| formula | system | method | result |
|---|---|---|---|
| transition state of the gas-phase ligand exchange Pt(MeCp)(CH3)3 + Al(CH3)3 → Pt(CH3)4 + Al(MeCp)(CH3)2 | S = 0 pathway, step 1 of 2 | ωB97X-D3(BJ) | Al-C distance (bond that the reaction forms) 2.49 Å; Al-C Mayer bond order (bond that the reaction forms) 0.28 |
| gas-phase silylation reaction AlH(CH3)2 + Si2Cl6 → AlH(SiCl3)(CH3) + SiCl3CH3 | - | ωB97X-D3(BJ) | Al-C distance (reacting bond in the first reactant) 1.95 Å; Al-C Mayer bond order (reacting bond in the first reactant) 1.06; Hirshfeld charge on the Al in the first reactant 0.55 e; Si-Si distance (reacting bond in the second reactant) 2.31 Å; Si-Si Mayer bond order (reacting bond in the second reactant) 0.90; Hirshfeld charge on the Si at the reaction site in the second reactant 0.24 e |
| gaseous AlMe(OEt)⁺ | singlet, cation of: ethoxo(methyl)aluminium | ωB97X-D3(BJ) | Al-C distance (center to ligand) 1.902 Å; Al-O distance 1.598 Å; C-Al-O angle 179 degrees |
| saddle point for the gas-phase Al(CH3)3 + SiHCl3 → Al(SiCl3)(CH3)2 + CH4 silylation reaction | on the singlet potential energy surface | ωB97X-D3(BJ) | Al-C distance (breaking bond) 2.10 Å; Al-C Mayer bond order (breaking bond) 0.68; H-Si distance (breaking bond) 1.82 Å; H-Si Mayer bond order (breaking bond) 0.42; Al-Si distance (forming bond) 2.65 Å; Al-Si Mayer bond order (forming bond) 0.33 |